Simulation summary

Q: What does r²SCAN give for an Al–Be defect pair (Al(Ga)–Be(Ga)) in wurtzite GaN (charge 0, Cs symmetry, local vibrational mode: the 5th highest of 8, in a phonon gap) (remark: its lab check passed, but had no case like this)?
A: The isotopic shift in harmonic frequency on replacing ¹⁴N with ¹⁵N at a site 1.88 Å from the defect's Al is -6.4 cm-1.